According to DFT-PBEsol, an As atom occupying a P lattice site in Al2GaPSb2 (space group Cm) (1 out of 6) has a substitution energy E_sub of 0.17 eV.

At the PBEsol+D3(BJ) level, a S atom occupying a Sb lattice site (7-fold site) in Ba5Sb4 (space group P2_1/c) (1 out of 16) (remark: doubtful: it includes the strain energy of another functional's geometry) shows a substitution energy E_sub of -2.29 eV.

At the DFT-r2SCAN level, a Cu atom occupying a Si lattice site in wadsleyite-type zinc silicate (1 out of 4) shows a substitution energy E_sub of 8.83 eV.

According to DFT-r2SCAN, Ga substituting for Si in Cu2CdSiS4 (space group Pmn21) (1 in 4) has a substitution energy E_sub of 0.28 eV.

At the r2SCAN+D3(BJ)-ATM level, a S atom occupying an I lattice site (site 2 of 4) in RaI4 (space group P-1) (1 out of 24) (remark: doubtful: it includes the strain energy of another functional's geometry) shows a substitution energy E_sub of 1.70 eV.

At the PET-OMAD-S (machine-learned potential) level, a vanadium atom occupying a Nb lattice site (next to 6 Mo, 6 Nb and 2 W) in Mo5W2Nb5 (space group C2/m) (1 out of 15) shows a substitution energy E_sub of 0.06 eV.

At the DFT-HSE06 level, a Ga atom occupying a B lattice site in Ir5Mg2B2Ge (space group P4/mbm) (1 out of 8) (remark: doubtful: it includes the strain energy of another functional's geometry) shows a substitution energy E_sub of 2.32 eV.

According to MACE-MPA-0 (machine-learned potential), a Si atom occupying a C lattice site (next to 2 Ta and 4 Ti) in Ta3Ti5C4 (space group Cm) (1 out of 8) has a substitution energy E_sub of 3.12 eV.

At the DFT-PBEsol level, a Fe atom occupying a Cu lattice site (site 2 of 5) in AlCu7Y2 (space group P-4m2) (1 out of 28) shows a substitution energy E_sub of 0.70 eV.

According to DFT-r2SCAN, a Ba atom occupying a Rb lattice site in Bi2Au3Na2Rb (space group R-3m) (1 out of 4) has a substitution energy E_sub of -0.82 eV.

According to DFT-PBEsol, a Ni atom occupying a Cu lattice site in sulvanite-type copper vanadium selenide (1 out of 12) has a substitution energy E_sub of 0.24 eV.

At the SevenNet-0 (machine-learned potential) level, a Se atom occupying an O lattice site (3-fold site) in RbH3O2 (space group Cc) (1 out of 12) shows a substitution energy E_sub of 1.91 eV.

According to r2SCAN+rVV10+SOC, a Sb atom occupying a Si lattice site in Fe3C-type Pt3Si (1 out of 8) (remark: doubtful: it includes the strain energy of another functional's geometry) has a substitution energy E_sub of 2.09 eV.

According to DFT-r2SCAN, a Cd atom occupying an In lattice site in InCo2Y (space group Pmma) (1 out of 8) has a substitution energy E_sub of 0.21 eV.

According to PET-OMat-S (machine-learned potential), Mo substituting for Ti in Ti2CrZn (space group P4/mmm) (1 in 16) has a substitution energy E_sub of 0.34 eV.

At the BEEF-vdW level, a Zn atom occupying a Ga lattice site in GaPd5P (space group P4/mmm) (1 out of 4) shows a substitution energy E_sub of 0.37 eV.

According to r2SCAN+D3(BJ), an I atom occupying a Te lattice site (site 2 of 3) in Pt2Ti2Se5Te3 (space group P3m1) (1 out of 9) has a substitution energy E_sub of 0.60 eV.

According to PET-OMAD-S (machine-learned potential), a Sb atom occupying a Ta lattice site in tantalum disilicide (space group P3_212) (1 out of 9) has a substitution energy E_sub of 5.35 eV.

At the DFT-r2SCAN level, a Sn atom occupying an In lattice site (site 2 of 2) in In3La9O2 (space group P-3m1) (1 out of 6) shows a substitution energy E_sub of -0.51 eV.

According to MACE-MPA-0 (machine-learned potential), Cl substituting for Se (4-fold site) in W4AlSe8 (space group F-43m) (1 in 16) has a substitution energy E_sub of 0.58 eV.

According to SevenNet-l3i5 (machine-learned potential), a Ru atom occupying an Ir lattice site (6-fold site) in Ni5Ir3Si8 (space group Cm) (1 out of 6) has a substitution energy E_sub of 0.12 eV.

According to DFT-HSE06, S substituting for Se (site 2 of 4) in Li2ZnSnSe4 (space group Pc) (1 in 16) has a substitution energy E_sub of -0.14 eV.

At the AM05 level, a Sb atom occupying a Sn lattice site in SnPbS2 (space group P-1) (1 out of 8) (remark: doubtful: it includes the strain energy of another functional's geometry) shows a substitution energy E_sub of 0.99 eV.

At the r2SCAN+D3(BJ) level, Te substituting for As (site 1 of 3) in In2Ga3As3Sb2 (space group Cm) (1 in 9) (remark: doubtful) shows a substitution energy E_sub of 0.36 eV.

At the r2SCAN+SOC level, a Hf atom occupying a Ti lattice site in Al4Ti2Sc (space group I4/mmm) (1 out of 8) (remark: doubtful: it includes the strain energy of another functional's geometry) shows a substitution energy E_sub of 0.31 eV.

At the r2SCAN+SOC level, I substituting for Se in ScSe (space group P-6m2) (1 in 18) (remark: doubtful: it includes the strain energy of another functional's geometry) shows a substitution energy E_sub of 1.87 eV.

At the DFT-r2SCAN level, a Cr atom occupying a vanadium lattice site in VNb3Ta2C3 (space group P3m1) (1 out of 4) shows a substitution energy E_sub of 1.18 eV.

According to DFT-r2SCAN, Sb substituting for Ge in Fe2AlGe (space group Fm-3m) (1 in 8) has a substitution energy E_sub of 0.89 eV.

At the r2SCAN+SOC level, a Ga atom occupying a Si lattice site (9-fold site) in hexagonal RuScSi (1 out of 9) (remark: doubtful: it includes the strain energy of another functional's geometry) shows a substitution energy E_sub of 0.54 eV.

According to DFT-PBEsol, a Si atom occupying a Ga lattice site in GaIn2P3 (space group Pmn2_1) (1 out of 4) (remark: doubtful) has a substitution energy E_sub of 1.03 eV.

At the DFT-HSE06 level, a Cd atom occupying a W lattice site in wolframite-type magnesium tungstate (1 out of 4) (remark: doubtful: it includes the strain energy of another functional's geometry) shows a substitution energy E_sub of 12.83 eV.

According to MACE-MPA-0 (machine-learned potential), a Fe atom occupying a Cr lattice site (site 2 of 2) in Cr4MgS8 (space group R-3m) (1 out of 8) has a substitution energy E_sub of 1.02 eV.